First-principles data

Task: estimate the ωB97M-V//r2SCAN+rVV10 result for the reaction O-H* + Hf(MeCp)2Me2 → O-Hf(MeCp)Me2* + MeCpH (Hf(MeCp)2Me2 = dimethylbis(methylcyclopentadienyl)hafnium) on amorphous Ta₂O₅ with 4.7 OH per 100 Å² of surface (surface cell area 1.27 nm²) (remark: r2SCAN+rVV10 missed its lab check on barriers; one patch of a glass that a learned potential made; the slab has a lower form).
Answer: activation energy from the adsorbed state 1.61 eV and E_TS relative to the separated reactants 0.07 eV

Q: What does HSE06-D3(BJ)//r2SCAN+rVV10 give for the etch step (*Ge)2(*GeH)GeH + HCl(g) → (*Ge)2(*GeH)GeCl + H2(g) (HCl replacing H) on H-terminated Ge(100)-(2×1) (one H per dimer atom) (cell area 1.28 nm²) (remark: r2SCAN+rVV10 missed its lab check on barriers)?
A: The activation barrier relative to the adsorbed reactants is 1.21 eV, the TS energy relative to isolated reactants is 0.96 eV, the reverse barrier from the adsorbed products is 1.69 eV and the overall energy barrier (largest increase from any state to a subsequent one, including desorption) is 1.21 eV.

Q: What does r2SCAN+rVV10 give for the etch step (*O)SiF3 + HF(g) → *OH + SiF4(g) (HF breaking the last Si-O back bond; once the site has reacted with 1 HF) on α-quartz SiO₂(0001) with 9.7 OH per nm², all in geminal Si(OH)2 pairs (1.44 nm² supercell) (remark: this method missed its lab check on barriers; a higher saddle may lie on the way)?
A: The activation barrier relative to the adsorbed state is 1.44 eV, the transition state energy with respect to the separated reactants is 0.87 eV and the reverse barrier from the adsorbed products is 1.46 eV.

Task: estimate the r2SCAN+rVV10 result for the ligand transfer O* + Hhfac → O-H* + hfac*, which hands hfac to a top Hf atom (originally bonded to 6 O) on unmodified (1̄11) face of monoclinic-phase HfO₂ (1.31 nm² supercell) (remark: not checked against measurements; no saddle was found; the barrier from the intact adsorbed state is unknown).
Answer: reaction barrier with respect to the path's starting point 0.00 eV

Q: What does RPBE//r2SCAN+rVV10 give for the etch step (*AsF)(*F)GaF2 → the surface without it + GaF3(g) (GaF3 leaving; once the site has reacted with 3 F2) on pristine GaAs(110) surface (1.35 nm² supercell) (remark: not checked against measurements; the products lie above the transition state; the saddle covers only part of the step)?
A: The activation energy E_a is 0.36 eV and the overall barrier including desorption (largest rise from any state to a later one) is 0.57 eV.

Task: estimate the RPBE//r2SCAN+rVV10 result for the etch step *CoBr + *Br → CoBr2(g) (the Co is an adatom, and takes Br from the terrace) on Co(0001) whose terrace holds 4.8 Br atoms per nm² (0.84 nm² supercell) (remark: not checked against measurements).
Answer: activation energy E_a 0.05 eV

Q: What does rev-vdW-DF2//r2SCAN+rVV10 give for the reaction AsH3(g) → AsH2* + H* (dissociative adsorption) at the two atoms of one dimer (bare Ge and bare Ge) on clean Si(001)-2×1, with its top two layers of Ge (2.36 nm² cell) (remark: r2SCAN+rVV10 missed its lab check on barriers)?
A: The activation barrier relative to the adsorbed state is 0.81 eV, the E_TS relative to separated reactants is 0.16 eV and the barrier for the reverse reaction is 1.54 eV.

Task: estimate the r2SCAN+rVV10 result for the etch step (*Si)2(*SiH)Si(OH) + HBr(g) → (*Si)2(*SiH)SiBr + H2O(g) (HBr replacing OH) on Si(100)-(2×1), with one OH and one H on each dimer, and every OH on the same side of the row (1.18 nm² cell) (remark: this method missed its lab check on barriers; a higher saddle may lie on the way; the saddle covers only a later part of the step).
Answer: reaction barrier with respect to the path's starting point 0.49 eV, transition state energy with respect to the separated reactants -0.03 eV and overall barrier including desorption (largest rise from any state to a later one) 0.49 eV

Task: estimate the r2SCAN+rVV10 result for the reaction Hf(NMe2)4 → C8H23HfN4* + H* (by C-H scission, on the surface's metal atoms; Hf(NMe2)4 = tetrakis(dimethylamido)hafnium) on (2×1)-O/Mo(110) with 1/2 ML of O at 3-fold sites (surface cell area 1.12 nm²) (remark: this method missed its lab check on barriers; a lower path may exist; crowded by its periodic images; other bonds change too; the adsorbed molecule has a nearly broken bond).
Answer: activation energy from the adsorbed state 0.81 eV

Q: What does rev-vdW-DF2//r2SCAN+rVV10 give for the reaction O-H* + SnMe(NMe2)3 → O-SnMe(NMe2)2* + HNMe2 (first ligand exchange) on hydroxylated wurtzite ZnO(0001), with 5.6 bridging OH per nm² (1.08 nm² cell) (remark: r2SCAN+rVV10 missed its lab check on barriers; the polar slab has an unscreened field)?
A: The activation barrier relative to the adsorbed state is 0.28 eV, the E_TS relative to separated reactants is -1.34 eV, the reverse barrier from the adsorbed products is 0.48 eV and the overall energy barrier including desorption (largest rise from any state to a later one) is 0.41 eV.

Task: estimate the HSE06-D3(BJ)//r2SCAN+rVV10 result for the reaction N-SiH(NMe2)2* + N2H4 → N-SiH(NMe2)(NHNH2)* + HNMe2 (co-reactant's ligand exchange; following N-H* + SiH(NMe2)3 → N-SiH(NMe2)2* + HNMe2; the grafted Si is bonded to one NH of the surface) on β-Si₃N₄(0001) with 6.0 surface NH₂ and 6.0 surface NH species per square nanometre (1.50 nm² supercell) (remark: r2SCAN+rVV10 missed its lab check on barriers; a higher saddle may lie on the way).
Answer: activation barrier relative to the adsorbed state 1.63 eV, E_TS relative to separated reactants 1.14 eV, reverse barrier from the adsorbed products 1.35 eV and overall energy barrier including desorption (largest rise from any state to a later one) 1.63 eV

Task: estimate the r2SCAN+rVV10 result for the reaction EtSH → SEt* + H* (by S-H scission, with the H going to the surface's N; EtSH = ethanethiol) on bare TiN(100) (1.16 nm² cell) (remark: this method missed its lab check on barriers).
Answer: activation energy from the adsorbed state 0.28 eV and E_TS relative to the separated reactants -0.57 eV